crystal & symmetry & case & theory & remark & result \\
\hline
ferberite (FeWO4) & P2/c & (001) surface, 7.4 Å film & DFT (r2SCAN) & - & highest spin moment of any atom 3.530 μB \\
Ta2W3C5 & Amm2, no. 38 & neutral point defect V_W (site 2 of 2), 30 atoms per supercell, pure elements as reference & DFT (r2SCAN) & - & formation enthalpy 5.07 eV \\
BaCuN & P42/mmc, no. 131 & - & DFT (r2SCAN) & - & lattice parameter along the a axis 3.776 Å; lattice constant c 8.203 Å \\
RbClF & I4/mmm, no. 139 & (001) surface plane, slab thickness = 9.2 Å & hybrid DFT (HSE06) & - & surface formation energy 0.18 J m-2 \\
LaAg6Al6 & C2/m, no. 12 & neutral point defect V_Ag (site 1 of 3), 26-atom simulation cell & DFT-PBEsol & - & DOS within ~0.4 eV of EF 0.323 states/eV per atom \\
Zn7S5SeTe & R3m, no. 160 & neutral point defect Se_S (site 1 of 5), 42 atoms per supercell, pure elements as reference & hybrid DFT (HSE06) & doubtful: it includes the strain energy of another functional's geometry & formation enthalpy 0.16 eV \\
ZrMoWO8 & Cc & - & hybrid DFT (HSE06) & doubtful: it includes the strain energy of another functional's geometry & energy relative to the composition-weighted average of ZrMo2O8 and ZrW2O8 in their C2/c forms 0.233 meV/atom \\
AlNbO4 & P2, no. 3 & point defect P_O (site 4 of 6), site fraction 1/24 & DSH & - & calculated widest gap in the density of states around EF 3.745 eV; calculated HOMO-LUMO gap 3.745 eV; total spin moment per cell 1 μB \\
W2TiMoSe8 & Pmm2 & neutral W interstitial, 24-atom cell & optB88-vdW & doubtful: the cells may differ in a second way, such as a distortion that only some of them made, so their differences needn't come from the stated change & DOS within ~0.4 eV of EF 0.401 states/eV per atom \\
GaBNP & Pmc21, no. 26 & point defect Ge_B, site fraction 1/8 & PET-OMat-S (machine-learned potential) & - & ΔE_sub 1.59 eV \\
CoNi & P-6m2, no. 187 & (11-20) surface plane, slab thickness = 4.9 Å & DFT-PBEsol & - & mean nearest-neighbour distance 2.370 Å; film thickness t from the outermost nuclear positions 3.526 Å; min. internuclear distance 2.346 Å \\
InAlPSb & R3m, no. 160 & neutral point defect V_P (next to 3 Al and 1 In), 32 atoms per supercell, pure elements as reference & MACE-MPA-0 (machine-learned potential) & - & formation enthalpy 1.27 eV \\